First-principles data

auricupride (AuCu₃), +1.6% biaxial strain in the (001) plane, other dimensions held by EAM (force field) -> E_strained − E_unstrained 8.548 meV atom⁻¹, average in-plane stress (tensile positive) 6.286 GPa
B1 InN, +1.5% biaxial strain in the (001) plane, other dimensions held by MACE-MPA-0 (machine-learned potential) -> E_strained − E_unstrained 6.581 meV atom⁻¹, average in-plane stress (tensile positive) 5.164 GPa
Hg₅SeTe₄ (Cm, no. 8), +1% biaxial strain in the (001) plane, other dimensions held by PBEsol -> E_strained − E_unstrained 1.928 meV atom⁻¹, average in-plane stress (tensile positive) 0.919 GPa
NbNO (I4₁md, no. 109), +1.5% biaxial strain in the (001) plane by AM05 -> E_strained − E_unstrained 6.759 meV atom⁻¹, average in-plane stress (tensile positive) 5.424 GPa
Ga₂AsSb (P3m1, no. 156), +3% biaxial strain in the (0001) plane by PET-OMAD-S (machine-learned potential) -> E_strained − E_unstrained 16.34 meV atom⁻¹, average in-plane stress (tensile positive) 3.263 GPa
tetragonal CaTiO3 (I4/mcm), -1% biaxial strain in the (001) plane by rigid-ion Morse (force field) -> E_strained − E_unstrained 2.033 meV atom⁻¹, average in-plane stress (tensile positive) -2.920 GPa
Mo2FeB2 (P4/mbm), +2% uniaxial strain along [100], other dimensions held by SevenNet-0 (machine-learned potential) -> E_strained − E_unstrained 4.813 meV atom⁻¹, uniaxial stress σ (positive in tension) 7.208 GPa
MoSSe (P6₃mc, no. 186), +0.8% biaxial strain in the (0001) plane by rev-vdW-DF2 -> E_strained − E_unstrained 1.810 meV atom⁻¹, average in-plane stress (tensile positive) 1.844 GPa
Hf₃ZrN₄ (C2/m, no. 12), -3% biaxial strain in the (010) plane, other dimensions held by PBE (remark: doubtful) -> E_strained − E_unstrained 45.44 meV atom⁻¹
Sr₃Ca₃Au₂ZnHg (Amm2, no. 38), -1.2% biaxial strain in the (001) plane by PET-OMAD-S (machine-learned potential) -> E_strained − E_unstrained 1.361 meV atom⁻¹, average in-plane stress (tensile positive) -0.628 GPa
PbSiGe₂ (P4̄m2, no. 115), +1.2% uniaxial strain along [100] by PET-OMat-S (machine-learned potential) -> E_strained − E_unstrained 0.655 meV atom⁻¹, uniaxial stress σ (positive in tension) 0.719 GPa
Cu₂AlGaO₄ (P3̄m1, no. 164), -2.4% biaxial strain in the (10-10) plane by PBE -> E_strained − E_unstrained 17.15 meV atom⁻¹, average in-plane stress (tensile positive) -10.63 GPa
Ba₃ZrTi₂O₉ (P4mm, no. 99), -2% biaxial strain in the (001) plane by PBEsol -> E_strained − E_unstrained 8.958 meV atom⁻¹, average in-plane stress (tensile positive) -5.180 GPa
TaS₂, 2D form, +1% biaxial strain in its plane by MACE-MPA-0 (machine-learned potential) -> E_strained − E_unstrained 2.379 meV atom⁻¹, average in-plane stress (tensile positive) 1.123 N/m
Cu2ZnSnS4 (I-4), +1.12% shear strain between [100] and [001] by PET-MAD-S 1.6 (machine-learned potential) -> E_strained − E_unstrained 0.323 meV atom⁻¹, stress in shear 0.473 GPa
L12 LaSn₃, +1.5% uniaxial strain along [001] by r²SCAN -> E_strained − E_unstrained 0.744 meV atom⁻¹, uniaxial stress σ (positive in tension) 0.618 GPa
Pd₂Co₃ (R3̄m, no. 166), +1.6% biaxial strain in the (001) plane, other dimensions held by MEAM (force field) -> E_strained − E_unstrained 9.645 meV atom⁻¹, average in-plane stress (tensile positive) 7.223 GPa
hcp Ir (P6₃/mmc, no. 194), +3% biaxial strain in the (11-20) plane, other dimensions held by GFN1-xTB (tight binding) -> E_strained − E_unstrained 27.36 meV atom⁻¹, average in-plane stress (tensile positive) 8.366 GPa
TbTe2 (P4/nmm), +1.5% biaxial strain in the (001) plane by PBEsol (remark: doubtful) -> E_strained − E_unstrained 5.079 meV atom⁻¹
GeSi₂N₄ (P2₁/m, no. 11), -2% biaxial strain in the (001) plane by GFN1-xTB (tight binding) -> E_strained − E_unstrained 9.115 meV atom⁻¹, average in-plane stress (tensile positive) -6.293 GPa
low cristobalite (SiO₂), +2% uniaxial strain along [110], other dimensions held by Vashishta (force field) -> E_strained − E_unstrained 0.960 meV atom⁻¹, uniaxial stress σ (positive in tension) 1.122 GPa
Al₃B₅N₈ (Cm, no. 8), +1% uniaxial strain along [100] by PET-OMat-S (machine-learned potential) -> E_strained − E_unstrained 1.098 meV atom⁻¹, uniaxial stress σ (positive in tension) 4.719 GPa
ScIn₂GaO₆ (R3, no. 146), -1.2% biaxial strain in the (0001) plane by MACE-MPA-0 (machine-learned potential) -> E_strained − E_unstrained 3.465 meV atom⁻¹, average in-plane stress (tensile positive) -3.881 GPa
Al₂AsSb (R3m, no. 160), +2% uniaxial strain along [11-20] by LDA -> E_strained − E_unstrained 2.726 meV atom⁻¹, uniaxial stress σ (positive in tension) 1.758 GPa
cubic SrTiO₃, +2.4% uniaxial strain along [111], other dimensions held by PBEsol -> E_strained − E_unstrained 6.506 meV atom⁻¹, uniaxial stress σ (positive in tension) 7.582 GPa
Ba₂ZrTiO₆ (P4/mmm, no. 123), -0.5% uniaxial strain along [001] by MACE-MPA-0 (machine-learned potential) -> E_strained − E_unstrained 0.272 meV atom⁻¹, uniaxial stress σ (positive in tension) -1.224 GPa
KNaF2 (R-3m), +6.75% shear strain between [11-20] and [0001] by PBE -> E_strained − E_unstrained 5.089 meV atom⁻¹, stress in shear 1.619 GPa
AlAs, -3% uniaxial strain along [111] by PBE -> E_strained − E_unstrained 8.308 meV atom⁻¹, uniaxial stress σ (positive in tension) -3.716 GPa
InGa3N3Sb (P3m1), +2% biaxial strain in the (0001) plane, other dimensions held by GFN1-xTB (tight binding) -> E_strained − E_unstrained 8.775 meV atom⁻¹, average in-plane stress (tensile positive) 4.207 GPa
InGaAl₂O₆ (R3, no. 146), +3% uniaxial strain along [1-100] by PBE -> E_strained − E_unstrained 7.124 meV atom⁻¹, uniaxial stress σ (positive in tension) 7.376 GPa
RuNiGe₂ (P2₁, no. 4), -2.4% biaxial strain in the (010) plane, other dimensions held by PBEsol -> E_strained − E_unstrained 23.01 meV atom⁻¹, average in-plane stress (tensile positive) -11.91 GPa
A15 Mo₃Al (Pm3̄n, no. 223), -1.2% biaxial strain in the (001) plane by EAM (force field) -> E_strained − E_unstrained 6.296 meV atom⁻¹, average in-plane stress (tensile positive) -5.166 GPa